When oxygen interstitial defect in amorphous In-Ga-Zn oxide of metal composition In:Ga:Zn = 2:1:3 (at a site where it rests at charge 0 as a peroxide ion, with O bonded to Zn at 2.14 Å, In at 2.27 Å, In at 2.34 Å, and O bonded to Zn at 2.06 Å, Zn at 2.07 Å, Ga at 2.23 Å) is calculated with HSE06 (relaxed in HSE06) (remark: a learned potential made the glass; not checked against measurements, and a related check on crystals missed; one site in one model; includes a lasting rearrangement of the glass), the effective correlation energy U is -1.04 eV.
When near-interface H interstitial in the o-Hf0.5Zr0.5O2(100)/a-SiO2 stack (4.1 Å into the orthorhombic Hf0.5Zr0.5O2 from interface 2, bonded to 1 O at charge +1, bonded to 1 Hf + 2 Zr at charge -1) is calculated with HSE06 (remark: one site in one model; the H stays a proton, with its electrons on the stack's own atoms; its depth differs with its charge; this method missed its lab check), the effective correlation energy U (charge 0) is -3.24 eV.
We ran HISS on hydrogen interstitial near the heterointerface of an amorphous Al2O3 film on amorphous In3GaZn2O8 (3.2 Å deep in the amorphous Al2O3 measured from interface #1, number of bonds: 1 to O for charge +1 e, 3 to Al for charge -1 e) (remark: one site in one model; the same calculation in HSE06 missed its lab check) and found that its effective correlation energy U (charge 0) is -3.18 eV.
We ran r²SCAN on a Si dangling bond (backed by three Si, a centre of the Pb family) near the interface of Si(110)/SiO2/HfO2 system (interface 1 (SiO2 on the upper Si(110) face), 0.8 Å into the Si) (remark: one site in one model; the same calculation in HSE06 failed its lab check) and found that its effective correlation energy U (charge 0) is 0.70 eV.
When oxygen interstitial near the heterointerface of an amorphous HfO2 film on amorphous InGaZnO4 (1.4 Å deep in the amorphous InGaZnO4 measured from interface #1, number of bonds: 1 to O for charge +2 e, 1 to Ga and 3 to Zn for charge -2 e) is calculated with HSE06 (remark: one site in one model; includes a wider rearrangement of the stack; the defect moves or rebonds away from this site; not converged with the cell's size; this method missed its lab check), the effective correlation energy U (charge +1) is -0.99 eV.
We ran HSE06 on O interstitial in amorphous In-Zn-O (In:Zn = 1:1) (at a site where it rests at charge 0 as a peroxide ion, with O bonded to Zn at 2.08 Å, In at 2.18 Å, and O bonded to Zn at 1.96 Å, In at 2.19 Å, Zn at 2.36 Å) (remark: a learned potential made the glass; not checked against measurements, and a related check on crystals missed; a single hole may be bound too weakly; one site in one model) and found that its effective correlation energy U is -0.92 eV.
When amorphous In2O3 with one O atom replaced by N (at an O site with original In–O bond lengths of 2.17, 2.18, 2.29 and 2.37 Å) is calculated with r²SCAN (remark: a learned potential made the glass; not checked against measurements, and a related check on crystals missed; a single hole may be bound too weakly; one site in one model; in a larger cell the conduction band may take its electrons), the effective correlation energy U is -0.03 eV.
When an O2_i molecule in a-In-Ga-Zn-O at an In:Ga:Zn atomic ratio of 3:2:1 (site by a void, relaxed structure for q = 0: triplet O2, zero metal coordination on each O) is calculated with HSE06 (relaxed in HSE06) (remark: a learned potential made the glass; not checked against measurements, and a related check on crystals missed; one site in one model), the effective correlation energy U is 0.62 eV.
When a single N-for-O substitution in an amorphous InGaZnO4 model obtained by cooling at 3 K ps⁻¹ (O site with bonds of 1.85 Å to Ga, 1.97 and 2.14 Å to Zn and 2.21 Å to In before substitution) is calculated with DD-PBE0 (remark: a learned potential made the glass; not checked against measurements, and a related check on crystals missed; a single hole may be bound too weakly; one site in one model; includes a lasting rearrangement of the glass), the effective correlation energy U is 0.21 eV.
We ran r²SCAN on a Si vacancy near the interface of SiO2 on Si(001) under 1.5% biaxial compression (Δz = 2.1 Å into Si from interface 1, site with coordination 4 (all Si)) (remark: one site in one model; not converged with the cell's size; the same calculation in HSE06 missed its lab check) and found that its effective correlation energy U (charge +1) is 0.86 eV.
We ran HSE06 on interstitial H near the interface of nitrided SiO2 on 4H-SiC(11-20) (3.8 Å into the amorphous SiO2 from interface 2, bonded to 1 N at charge +1, bonded to 1 Si at charge -1) (remark: one site in one model; its depth differs with its charge; this method missed its lab check) and found that its effective correlation energy U (charge 0) is -2.59 eV.
We ran DD-PBE0 on interstitial O2 in amorphous In-Ga-O (In:Ga = 2:1) (averaged over void-adjacent sites) (remark: a learned potential made the glass; not checked against measurements, and a related check on crystals missed) and found that its effective correlation energy U is 0.42 eV.